HSEsol predicts that Ru2As3Bi (Pm, #6) has a theoretical band gap of 0.42 eV.
OFR2 gives Ba2Au (Fm-3m, #225) a density of states within about 0.2 eV of the Fermi level of 1.205 states/eV per atom and a mean Fermi velocity of 3.784 10⁵ m/s.
DFT-r2SCAN predicts that In5N4P (R3m, #160) (-2.25% uniaxial strain along [0001]) has a volume of 17.2 Å³/atom.
r2SCAN+SOC predicts that Pd2CuSn (I4/mmm, #139) (-1.5% biaxial strain in the (010) plane) has a theoretical band gap of 0.00 eV.
DFT-HSE06 predicts that VCu (Pm-3m, #221) (on the lattice of VRu) (remark: without LO-TO splitting) has a highest zone-center phonon of 202 cm-1.
PET-OMat-S (machine-learned potential) gives Sr2Ag2S2Se (C2/m) a formation energy of -1.22 eV/atom.
DFT-PBEsol gives Y3NiIn2Al3 (P-62m, #189) (remark: without LO-TO splitting) a highest zone-center phonon of 322 cm-1.
HLE17 gives Cu2SnTe3 (Imm2, #44) (+2% biaxial strain in the (010) plane) a density of states within about 0.2 eV of the Fermi level of 0.120 states/eV per atom.
MS-B86bl predicts that Pb3Sn3Se2Te4 (C2/m, #12) has a theoretical smallest direct gap of 0.165 eV.
DFT-HSE06 gives AlInGaBAs4 (Pm, #6) a lattice constant a of 5.660 Å, a lattice constant b of 3.890 Å, a lattice constant c of 7.832 Å, a density of 5.026 g/cm³, a mean distance to the nearest neighbour of 2.301 Å and a β of the conventional cell of 90.05 °.
PBEsol+DMFT gives MoZnInF6 (P312) a largest lasting moment of a d shell in the paramagnet of 2.875 μB and a largest instantaneous moment of a d shell of 2.967 μB.
DFT-PBEsol predicts that Ca4AsTe2Cl (I4/mmm, #139) has a hole mass (harmonic mean over directions) of 0.588 m_e, a shear modulus (Hill average) of 23.59 GPa, a Young's modulus (Hill average) of 58.61 GPa, an elastic constant C11 of 96.84 GPa and an elastic constant C12 of 15.89 GPa.